First-principles data

IrCoCu2Al6 (P3m1) by GGA-PBEsol => density of states within about 0.2 eV of the Fermi level 0.245 states/eV per atom
Ca$_2$ZrO$_2$Se$_2$ (#139) by DD-RSH-CAM+SOC => calculated smallest direct gap 3.297 eV
RuCu2Al3 (P-3m1) by RPA@r2SCAN => formation energy -0.39 eV per atom
YBiO4 (I41/amd) by LDA+U => volume 15.2 Å³ per atom
KNaMnH$_6$ (#119) by DFT-LDA => magnetic moment 0.33 μB per atom
C2H6N10S2 (P-1) by MACE-MPA-0+D3(BJ) (machine-learned potential) (remark: without LO-TO splitting) => highest zone-center phonon 2854 cm⁻¹
MgGa$_2$Te$_4$ (#42) by HSE12 => onset of strong absorption (10 per μm) 2.626 eV, reflectance at 589 nm 25.51 %, refractive index at 589 nm 3.029, extinction coefficient at 589 nm 0.180, refractive index at 193 nm 2.276, extinction coefficient at 193 nm 2.139
PbSnO$_3$ (#12), external pressure of 6 GPa by HSE06 hybrid DFT (remark: doubtful: it includes the strain energy of another functional's geometry) => enthalpy relative to the Fd-3m structure -105.6 meV/atom
SiGe (#115), +1.5% biaxial (100) strain at constant perpendicular cell length by HSE06 hybrid DFT => calculated band gap 0.99 eV; vs measured: Si0.5Ge0.5 (alloy, amorphous): optical gap 1.45 eV (film, hydrogenated a-Si,Ge:H, about 50 at.% Ge, glow discharge, Tauc plot)
Pt2CuAl (P4/mmm) by r2SCAN+D3(BJ)-ATM => formation energy -0.75 eV per atom
Y$_2$Au$_3$Si (#25), (100) in-plane biaxial strain of +0.5% by MS-PBEl => density of states within about 0.2 eV of the Fermi level 0.420 states/eV per atom
KClF$_6$ (#166) by r2SCAN meta-GGA => formation energy -1.26 eV per atom